{"formula": "NbMo2Si6", "sg": "C222", "case": "-2% biaxial strain in the (001) plane", "xc": "PBEsol", "density of states within about 0.2 eV of the Fermi energy [states/eV per atom]": 0.301, "strain energy [meV/atom]": 16.08, "mean in-plane normal stress in the tension-positive convention [GPa]": -9.818}
{"formula": "HgInPTe", "sg": "No. 160", "case": "in the unit cell of HgInPSe", "xc": "r2SCAN", "average nearest-neighbor distance [Å]": 2.527, "average Te-site bond length (4 nearest neighbors) [Å]": 2.748}
{"formula": "barium zincate (BaZnO2)", "sg": "No. 63", "case": "under biaxial strain of +2% in the (010) plane", "xc": "PBEsol", "low-frequency dielectric constant": 21.4}
{"formula": "In2Pd2Sn", "sg": "No. 164", "xc": "PBEsol", "remark": "without LO-TO splitting", "highest Γ-point phonon frequency [1/cm]": 182}